r2SCAN gives tetragonal NbNiRu$_2$ (P4/mmm) a lowest ω$_{opt}$(Γ) (< 0 if imaginary) of 159.0 cm^-1.
PBEsol gives monoclinic Ag$_4$CuSn (C2/m) a lowest ω$_{opt}$(Γ) (< 0 if imaginary) of 45.74 cm^-1.
PBEsol predicts that tetragonal AsBe$_4$CsP$_2$ (P4/mmm) has a lowest ω$_{opt}$(Γ) (< 0 if imaginary) of 62.93 cm^-1.
HSE06 predicts that L12 Au$_3$Li (in the unit cell of Au$_3$Cu) has a lowest ω$_{opt}$(Γ) (< 0 if imaginary) of 89.23 cm^-1.
r2SCAN gives Ta2Au (P4/nmm) a lowest ω$_{opt}$(Γ) (< 0 if imaginary) of 75.76 cm^-1.
SevenNet-l3i5 (machine-learned potential) gives Ta2PtAl3 (P63/mmc) a lowest ω$_{opt}$(Γ) (< 0 if imaginary) of 61.84 cm^-1.
r2SCAN gives filled beta-cristobalite-type CsN$_2$Ta (Fd-3m) a lowest ω$_{opt}$(Γ) (< 0 if imaginary) of -91.10 cm^-1.
r²SCAN+D3(BJ) gives trigonal Ca$_2$Cl$_2$S (P-3m1) a lowest ω$_{opt}$(Γ) (< 0 if imaginary) of 94.44 cm^-1.
r2SCAN predicts that ZnGa2SiP4 (I-42m) has a lowest ω$_{opt}$(Γ) (< 0 if imaginary) of 109.3 cm^-1.
PBEsol gives cubic AlCo$_2$Si (Fm-3m) ((110)-plane biaxial strain: +0.8%) a lowest ω$_{opt}$(Γ) (< 0 if imaginary) of 227.5 cm^-1.
HSE06 gives trigonal AsBiO$_6$Sr (P312) (+2.4% equibiaxial strain in (0001), other strain components zero) a lowest ω$_{opt}$(Γ) (< 0 if imaginary) of 106.6 cm^-1.
PBEsol gives NbTa2W3 (P4/mmm) a lowest ω$_{opt}$(Γ) (< 0 if imaginary) of 70.86 cm^-1, an ab-plane electron-phonon resistivity at 300 K of 5.128 micro-ohm cm, a phonon contribution to the c-axis resistivity at 300 K of 6.090 micro-ohm cm, a dimensionless electron–phonon coupling λ$_{el}$-ph of 0.337 and an electron mean free path at 300 K of 14.05 nm.
PET-MAD-S 1.6 (machine-learned potential) gives tetragonal magnesium indium selenide (MgIn$_2$Se$_4$) (P-42m) a lowest ω$_{opt}$(Γ) (< 0 if imaginary) of 55.42 cm^-1.
vdW-DF-C09 gives orthorhombic PbRb$_2$Sb$_2$ (Ibam) a lowest ω$_{opt}$(Γ) (< 0 if imaginary) of 30.13 cm^-1.
HSE06 gives Zr2InAl (P4/mmm) (-1% biaxial strain in the (100) plane) a lowest ω$_{opt}$(Γ) (< 0 if imaginary) of 104.5 cm^-1.
r²SCAN+rVV10 gives rhombohedral Bi$_2$CaO$_4$ (R-3m) a lowest ω$_{opt}$(Γ) (< 0 if imaginary) of 45.22 cm^-1.
r2SCAN gives LaHSe2 (P21/m) a lowest ω$_{opt}$(Γ) (< 0 if imaginary) of 49.57 cm^-1, an average high-frequency dielectric constant of 5.668 and an orientationally averaged refractive index in the long-wavelength limit of 2.381.
LDA gives tetragonal HfRh$_2$Zn (P4/mmm) a lowest ω$_{opt}$(Γ) (< 0 if imaginary) of 137.2 cm^-1.
r²SCAN+D3(BJ) predicts that orthorhombic Ag$_2$CaGeS$_4$ (I222) has a lowest ω$_{opt}$(Γ) (< 0 if imaginary) of 48.38 cm^-1.
PBEsol gives rhombohedral BGa$_4$NP$_4$ (R3m) a lowest ω$_{opt}$(Γ) (< 0 if imaginary) of 60.75 cm^-1.
PBEsol predicts that tetragonal CuPt$_2$W (P4/mmm) ((100)-plane biaxial strain: +1.5%) has a lowest ω$_{opt}$(Γ) (< 0 if imaginary) of 95.66 cm^-1.
r2SCAN gives monoclinic Al$_4$GaInPd$_4$ (C2/m) (under uniaxial strain of -1% in the [001] direction) a lowest ω$_{opt}$(Γ) (< 0 if imaginary) of 60.36 cm^-1.
PBEsol predicts that SnGe2Te3 (Cm) has a lowest ω$_{opt}$(Γ) (< 0 if imaginary) of 44.04 cm^-1.
PET-MAD-S 1.6 (machine-learned potential) predicts that triclinic BaCu$_2$S$_3$SeSi (P1) has a lowest ω$_{opt}$(Γ) (< 0 if imaginary) of 43.12 cm^-1.
HSE06 gives LaAgTe (P4/nmm) (+1.5% uniaxial strain along [100]) a lowest ω$_{opt}$(Γ) (< 0 if imaginary) of 37.18 cm^-1.
PBEsol gives orthorhombic mercury sulfide (HgS) (Pmmn) a lowest ω$_{opt}$(Γ) (< 0 if imaginary) of 18.14 cm^-1.
MACE-MPA-0 (machine-learned potential) predicts that rhombohedral AgLu$_2$Sc$_3$Se$_8$ (R3m) has a lowest ω$_{opt}$(Γ) (< 0 if imaginary) of 46.67 cm^-1.
r2SCAN gives CdCuOS (P4/nmm) a lowest ω$_{opt}$(Γ) (< 0 if imaginary) of 27.67 cm^-1.
MACE-MPA-0 (machine-learned potential) gives rhombohedral Ag$_2$CdCl$_6$Sr (R3) a lowest ω$_{opt}$(Γ) (< 0 if imaginary) of 34.86 cm^-1.
r2SCAN predicts that rhombohedral zinc selenide (ZnSe) (R3m) has a lowest ω$_{opt}$(Γ) (< 0 if imaginary) of 38.01 cm^-1, an average high-frequency dielectric constant of 6.319 and an orientationally averaged refractive index in the long-wavelength limit of 2.514. When ZnSe (F-43m) is measured, the electronic permittivity is 5.7 and the refractive index is 2.41 (at 10600 nm).
PET-OMAD-S (machine-learned potential) gives La2AlSi (Amm2) a lowest ω$_{opt}$(Γ) (< 0 if imaginary) of 91.11 cm^-1.
r2SCAN gives rhombohedral Al$_7$As$_3$P$_4$ (R3m) a lowest ω$_{opt}$(Γ) (< 0 if imaginary) of 49.09 cm^-1, an average high-frequency dielectric constant of 7.687, an orientationally averaged refractive index in the long-wavelength limit of 2.772 and a n$_e$ − n$_o$ of 0.001.